Simulation summary

## θ-alumina, $\mathrm{N_{O}}$, q = +2, S = 1/2, 3-fold coordinated O site with a mean Al–O distance of 1.83 Å, approximate C1 symmetry
HSE06 results
N↑ − N↓ summed over all Al atoms: 0.01 electrons
N↑ − N↓ summed over all N atoms: 0.71 electrons
N↑ − N↓ summed over all O atoms: 0.28 electrons

## w-aluminum nitride, $\mathrm{N_{i}}$, q = -2, S = 1/2, approximate Cs symmetry
HSE06 results
remark: this charge is never the stable one
N↑ − N↓ summed over all Al atoms: 0.07 electrons
N↑ − N↓ summed over all N atoms: 0.93 electrons

## diamond cubic silicon in Fd$\bar{3}$m, No. 227, $\mathrm{B_{Si}}$–$\mathrm{Al_{Si}}$ complex, defect charge -1, electron spin 1/2, point symmetry close to C_3v
r²SCAN on HSE06 geometries results
remark: probably depends on the cell's size
N↑ − N↓ summed over all Al atoms: 0.08 electrons
N↑ − N↓ summed over all B atoms: 0.20 electrons
N↑ − N↓ summed over all Si atoms: 0.72 electrons

## quartz (silica) in P3$_{2}$21, No. 154, $\mathrm{F_{O}}$–$\mathrm{Al_{Si}}$ complex, defect charge -1, electron spin 1/2, point symmetry ~C1
r²SCAN on HSE06 geometries results
remark: this charge is never the stable one
N↑ − N↓ summed over all Al atoms: 0.04 electrons
N↑ − N↓ summed over all F atoms: 0.14 electrons
N↑ − N↓ summed over all O atoms: 0.26 electrons
N↑ − N↓ summed over all Si atoms: 0.56 electrons

## tetragonal SrTiO3 in I4/mcm, Al on Ti's site, charge +1, spin 1, about C1 symmetry
r²SCAN on HSE06 geometries results
remark: some of the distortion may be the host's own
N↑ − N↓ summed over all Al atoms: -0.02 electrons
N↑ − N↓ summed over all O atoms: 2.15 electrons
N↑ − N↓ summed over all Sr atoms: -0.03 electrons
N↑ − N↓ summed over all Ti atoms: -0.11 electrons

## disilicon dinitride oxide in Cmc2$_{1}$, No. 36, $\mathrm{Al_{Si}}$, +1 charge state, S = 1, near-C1 symmetry
PBEsol on HSE06 geometries results
N↑ − N↓ summed over all Al atoms: 0.00 electrons
N↑ − N↓ summed over all N atoms: 1.74 electrons
N↑ − N↓ summed over all O atoms: 0.27 electrons
N↑ − N↓ summed over all Si atoms: 0.00 electrons